{"compound": "AgMg3(CO3)4", "space_group": "C2", "method": "r²SCAN and HSE06", "static k value": 8.3}
{"compound": "tetragonal MgZrPd₂Sb₂", "space_group": "I4̄2d", "method": "r2SCAN", "static k value": 23.2}
{"compound": "monoclinic Li₃Gd(BO₃)₂", "space_group": "P2₁/c", "method": "r²SCAN and HSE06", "static k value": 7.6}
{"compound": "monoclinic ordered PtTe₀.₅Se₁.₅", "space_group": "C2/m", "method": "r²SCAN and r²SCAN+rVV10", "static k value": 16.6}
{"compound": "orthorhombic Zn(NH₃)CO₃", "space_group": "Pna2₁", "method": "r²SCAN and r²SCAN+rVV10", "static k value": 4.8}
{"compound": "LiVP2O7", "space_group": "P21", "method": "r²SCAN+U and HSE06", "static k value": 6.6}
{"compound": "tetragonal SrBe₂N₂", "space_group": "I4/mcm", "method": "r2SCAN", "static k value": 11.9}
{"compound": "VO(PO4)", "space_group": "P4/n", "method": "r²SCAN and r²SCAN+rVV10", "static k value": 13.4}